{"formula": "Ba2Pt6SnSb", "sg": "C2/m", "xc": "r2SCAN", "average volume per atom [Å^3/atom]": 24.1}